DFT results

## Bi1 Ge1 Sb3 Sn1 Te8 (Cm, #8)
PBE+D3(BJ) results
formation energy: -0.16 eV/atom

## La4Hf3O12 (R-3)
MACE-MPA-0 (machine-learned potential) results
formation energy: -3.69 eV/atom

## WSeS, sheet
DFT (PBEsol) results
formation energy: -0.74 eV/atom

## K1 Rb3 S4 Se1 (R3m, #160)
DFT (PBEsol) results
remark: doubtful: it includes the strain energy of another functional's geometry
formation energy: -0.69 eV/atom

## Br2 Cr1 I1, nanosheet
vdW-DF2 results
remark: doubtful: it includes the strain energy of another functional's geometry
formation energy: -0.96 eV/atom

## Al1 As6 Ga2 In3 (P3m1, #156)
DFT-LDA results
remark: doubtful: it includes the strain energy of another functional's geometry
formation energy: -0.26 eV/atom

## Al1 In1 S3 (Cm, #8)
PBE+D3 results
remark: doubtful: it includes the strain energy of another functional's geometry
formation energy: -0.88 eV/atom

## O9 Pb3 Ti1 Zr2 (P3m1, #156)
WC results
remark: doubtful: it includes the strain energy of another functional's geometry
formation energy: -2.48 eV/atom

## Na2 Se3 Sn1 (P1̄, #2)
r2SCAN meta-GGA results
remark: doubtful: it includes the strain energy of another functional's geometry
formation energy: -0.91 eV/atom

## RuCoSi2 (P21)
DFT-LDA results
remark: doubtful: it includes the strain energy of another functional's geometry
formation energy: -0.65 eV/atom

## Ag1 Au3 Cd4 Sb4 (P4̄3m, #215)
PET-OMAD-S (machine-learned potential) results
formation energy: -0.08 eV/atom

## Ir1 O4 Ti1 (Cmmm, #65)
RPBE results
remark: doubtful: it includes the strain energy of another functional's geometry
formation energy: -1.66 eV/atom

## MgSn3O4 (I4mm)
DFT-LDA results
remark: doubtful: it includes the strain energy of another functional's geometry
formation energy: -1.85 eV/atom

## Cl2 Hf1 N2 Ti1 (P2₁/m, #11)
SevenNet-0+D3(BJ) (machine-learned potential) results
formation energy: -1.84 eV/atom

## Ge2 N4 Sn1 (Imma, #74)
r2SCAN+D3(BJ) results
remark: doubtful: it includes the strain energy of another functional's geometry
formation energy: -0.05 eV/atom

## Pd1 Pt1 Si2 (Pm, #6)
PET-OMat-S (machine-learned potential) results
formation energy: -0.60 eV/atom

## chalcopyrite copper gallium sulfide (I4̄2d, #122)
r2SCAN+D3(BJ) results
remark: doubtful: it includes the strain energy of another functional's geometry
formation energy: -0.76 eV/atom

## AgBiS₂ (silver bismuth sulfide) (R3̄m, #166)
PET-OMat-S+D3(BJ) (machine-learned potential) results
formation energy: -0.25 eV/atom
observed: AgBiS2 (phase not stated): formation enthalpy -118.6 kJ/mol, or -0.3073 eV/atom (298 K, EMF)

## Ge2 Mo1 Si6 Ta1 W2 (I4mm, #107)
DFT (PBEsol) results
formation energy: -0.40 eV/atom

## Ni1 Ru2 Si6 (Immm, #71)
SevenNet-l3i5 (machine-learned potential) results
remark: doubtful: it relaxed to a cell whose proportions differ from the given one's by over 8%
formation energy: -0.42 eV/atom

## NbWS4 (Pmmn)
PBE+D3(BJ) results
formation energy: -1.07 eV/atom

## As₂S₃ (arsenic(III) sulfide) (P1̄, #2), nanosheet, 1-layer slab
PBE+D3(BJ) results
formation energy: -0.08 eV/atom

## BiTeI (bismuth telluroiodide) (P3m1, #156), nanosheet, 1-layer slab
PBE+D3(BJ) results
formation energy: -0.40 eV/atom

## Al2 In2 O1 S5 (C2, #5)
DFT (PBEsol) results
formation energy: -0.99 eV/atom